DFT results

A N interstitial adjacent to a N dopant on a C site (N_i–N_C) in 4H-silicon carbide (4H polytype, charge +1, spin 1/2, on the quasi-cubic site of C, about Cs symmetry, nucleus: Si with 2 N at 1.67 to 1.85 Å and 2 C at 1.86 Å, 2.45 Å from the atom with the most spin) was studied in r2SCAN on HSE06 geometries, where its net spin on the atom (in its Voronoi cell) equals 0.029 electrons.
A Ta interstitial (Ta_i) in beta-silicon nitride (space group P63/m) (charge +3, spin 1, about S6 symmetry, nucleus: Si with 4 N at 1.72 to 1.75 Å, 4.55 Å from the atom with the most spin, mean of 6 alike) was studied in r2SCAN on HSE06 geometries, where its net spin on the atom (in its Voronoi cell) equals 0.002 electrons.
A H interstitial adjacent to a vacant Si site (H_i–Vac_Si) in quartz (silica) (space group P3221) (charge -2, spin 1/2, about C1 symmetry, nucleus: Si with 4 O at 1.60 to 1.68 Å, 3.86 Å from the atom with the most spin) was studied in PBEsol on HSE06 geometries, where its net spin on the atom (in its Voronoi cell) equals 0.002 electrons.
Within PBEsol on HSE06 geometries, a H interstitial adjacent to a Sn dopant on a Hf site (H_i–Sn_Hf) in m-hafnium oxide (charge 0, spin 1/2, about C1 symmetry, nucleus: Hf with 7 O at 2.06 to 2.23 Å, 3.95 Å from the atom with the most spin) (remark: this charge is never the stable one) is found to have a net spin on the atom (in its Voronoi cell) of 0.009 electrons.
A H interstitial adjacent to a P dopant on a Si site (H_i–P_Si) in zinc blende SiGe (space group F-43m) (an ordered alloy, charge +1, spin 1/2, about C3v symmetry, nucleus: Ge with 4 Si at 2.39 to 2.40 Å, 8.27 Å from the atom with the most spin, mean of 3 alike) was studied in PBEsol on HSE06 geometries (remark: this charge is never the stable one), where its net spin on the atom (in its Voronoi cell) equals 0.007 electrons.
Within PBEsol on HSE06 geometries, a substitutional Ga dopant adjacent to a substitutional Al dopant (GaSi–AlSi) in silicon (charge -1, spin 1/2, about C3v symmetry, nucleus: Si with 3 Si at 2.34 to 2.36 Å and 1 Ga at 2.37 Å, 2.37 Å from the atom with the most spin, mean of 3 alike) is found to have a net spin on the atom (in its Voronoi cell) of 0.030 electrons.
Within r2SCAN on HSE06 geometries, a H interstitial adjacent to a F interstitial (H_i–F_i) in IGZO (space group P2/m) (Ga and Zn ordered in rows, charge +1, spin 1/2, about C1 symmetry, nucleus: F with 2 Zn at 1.96 to 1.99 Å, 1 Ga at 2.02 Å and 1 H at 2.08 Å, part of the defect, 4.31 Å from the atom with the most spin) (remark: a lower, rearranged state exists) is found to have a net spin on the atom (in its Voronoi cell) of 0.015 electrons.
A H interstitial adjacent to a P dopant on a Si site (H_i–P_Si) in disilicon dinitride oxide (space group Cmc21) (charge -1, spin 1/2, about C1 symmetry, nucleus: P with 1 O at 1.63 Å and 1 N at 1.76 Å, part of the defect and with the most spin) was studied in HSE06 (remark: this charge is never the stable one), where its net spin on the atom (in its Voronoi cell) equals 0.676 electrons, its net s spin on the atom (in its PAW sphere) equals 0.019 electrons, its net p spin on the atom (in its PAW sphere) equals 0.409 electrons and its net d spin on the atom (in its PAW sphere) equals 0.009 electrons.
Within HSE06, a vacant In site (VIn) in bixbyite indium oxide (space group Ia-3) (charge +2, spin 3/2, on the In site with 6 O at a mean 2.19 Å, about C2 symmetry, nucleus: In with 6 O at 2.15 to 2.24 Å, 4.79 Å from the atom with the most spin) (remark: a lower, rearranged state exists; the state is in doubt; the ground state is unsure) is found to have a net spin on the atom (in its Voronoi cell) of 0.000 electrons and a net s spin on the atom (in its PAW sphere) of -0.001 electrons.
A Si antisite on the Hf site (SiHf) in hafnon (hafnium silicate) (charge +1, spin 1/2, about C1 symmetry, nucleus: Hf with 8 O at 2.06 to 2.52 Å, 2.15 Å from the atom with the most spin) was studied in HSE06 (remark: a lower, rearranged state exists), where its net spin on the atom (in its Voronoi cell) equals -0.010 electrons, its net p spin on the atom (in its PAW sphere) equals -0.001 electrons and its net d spin on the atom (in its PAW sphere) equals -0.010 electrons.